{"formula": "rhombohedral LAO", "sg": "R3̄c, rhombohedral", "case": "defect pair of calcium at the lanthanum position and nitrogen at the oxygen position, charge-state-specific ground-state geometry", "xc": "DD-r2SCAN", "remark": "its two charges lie on unlike sites or axes; not checked against measurements", "(4+/3+) level relative to the valence band maximum [eV]": 0.84}
{"formula": "monoclinic zirconium dioxide", "sg": "P2₁/c, monoclinic", "case": "defect pair of calcium at the zirconium position and nitrogen at the oxygen position, charge-state-specific ground-state geometry", "xc": "DD-r2SCAN", "remark": "not checked against measurements", "(3+/2+) level relative to the valence band maximum [eV]": 1.33, "linear pressure coefficient of ε(+3/+2) − E_VBM [meV/GPa]": -17, "shift per unit pressure of the (+3/+2) trap depth measured from the conduction band edge, EC − ET [meV/GPa]": 19}
{"formula": "tetragonal zinc orthostannate (Zn₂SnO₄)", "sg": "P4₁22, tetragonal", "case": "copper interstitial", "xc": "DD-RSH-CAM", "remark": "a lower state may be missing; less sure for a partly filled d or f shell; the host's gap may be too wide; this method missed its lab check", "(2+/+) level relative to the valence band maximum [eV]": 3.98, "(2+/+) level's depth below the conduction band minimum [eV]": 0.80}
{"formula": "orthorhombic antimony triselenide", "sg": "Pnma, orthorhombic", "case": "copper interstitial", "xc": "HSE", "remark": "a lower state may be missing; less sure for a partly filled d or f shell; a charge may not be stable; this method missed its lab check", "(3+/+) level relative to the valence band maximum [eV]": 0.13, "(3+/+) level's depth below the conduction band minimum [eV]": 1.31}